Computed values

(210) BNdO3 surface (space group Pnma) / r2SCAN meta-GGA / surface energy: 0.95 J/m2
(10-11) O6Ru2Sr surface (space group P-31m) / r2SCAN meta-GGA / surface energy: 0.87 J/m2
(221) L12 Al3Sc surface / r2SCAN meta-GGA / surface energy: 1.50 J/m2
Ni2Al3Ge (space group Pn-3m), (221) surface, no spin / r2SCAN meta-GGA / surface energy: 1.61 J/m2
(110) NbTe7Zr2 surface (space group I4/mmm) / r2SCAN+rVV10 / surface energy: 0.73 J/m2
Nb2Ru6B (space group Fm-3m), (111) surface / r2SCAN meta-GGA / surface energy: 2.85 J/m2
(111) GaPt7 surface (space group Fm-3m) / r2SCAN meta-GGA / surface energy: 1.58 J/m2
(101) ErRu4ScZr2 surface (space group P4mm) / r2SCAN meta-GGA / surface energy: 2.35 J/m2
(001) Al3Ir2 surface (space group Immm) / r2SCAN meta-GGA / surface energy: 1.79 J/m2
(100) B4CrFe surface (space group Pmmn) / r2SCAN meta-GGA / surface energy: 2.99 J/m2
(110) chalcopyrite-type LiN2P surface / r2SCAN meta-GGA / surface energy: 2.08 J/m2
(100) FLi5Te4 surface (space group I-4) / r2SCAN+rVV10 / surface energy: 0.17 J/m2
(001) tetragonal Na3PS4 surface (space group P-42_1c) / r2SCAN+rVV10 / surface energy: 0.44 J/m2
(332) F6NNbO surface (space group I2_13) / r2SCAN+rVV10 (remark: perhaps lowered by a distortion) / surface energy: 0.23 J/m2
Mo3Te2Se4 (space group Cm), (20-3) surface / r2SCAN+rVV10 (remark: may be polar) / surface energy: 0.67 J/m2
(102) OTa5Ti4 surface (space group Immm) / r2SCAN meta-GGA / surface energy: 2.30 J/m2
(10-17) As2Te2W surface (space group R3m) / r2SCAN+rVV10 (remark: may be polar) / surface energy: 0.81 J/m2
C10H17 (space group P-1), (120) surface / r2SCAN+rVV10 / surface energy: 0.10 J/m2
(111) CsGeTe2 surface (space group P2_1/c) / r2SCAN+rVV10 / surface energy: 0.31 J/m2
(112) Cs2O6SeW surface (space group Pnma) / r2SCAN meta-GGA (remark: perhaps lowered by a distortion) / surface energy: 0.28 J/m2
(210) CdP4Zn surface (space group Pna2_1) / r2SCAN meta-GGA / surface energy: 0.63 J/m2
LuGaO3 (space group P21/c), (22-1) surface / r2SCAN meta-GGA (remark: perhaps lowered by a distortion) / surface energy: 1.23 J/m2
(102) Br5GaSn2 surface (space group I4/mcm) / r2SCAN+rVV10 / surface energy: 0.19 J/m2
Sc4CO3 (space group R-3m), (01-15) surface / r2SCAN meta-GGA / surface energy: 1.33 J/m2
(110) In5RbTe8 surface (space group I-4m2) / r2SCAN+rVV10 (remark: may be polar) / surface energy: 0.40 J/m2
(101) OsSi2 surface (space group Cmce) / r2SCAN meta-GGA / surface energy: 1.74 J/m2
(118) GeLi surface (space group I4_1/amd) / r2SCAN meta-GGA / surface energy: 0.55 J/m2
(010) Mn3Pd2Rh surface (space group C2/m) / r2SCAN meta-GGA / surface energy: 1.84 J/m2
InSn2Cl5 (space group I4/mcm), (001) surface / r2SCAN+rVV10 (remark: may be polar) / surface energy: 0.42 J/m2
(130) PdScZn surface (space group Cmcm) / r2SCAN meta-GGA / surface energy: 1.31 J/m2
(10-1) KMgO4P surface (space group P2_1) / r2SCAN meta-GGA / surface energy: 0.62 J/m2
(101) Ca3Gd4NaNbO28Ta4Ti3 surface (space group P2/m) / r2SCAN meta-GGA / surface energy: 1.27 J/m2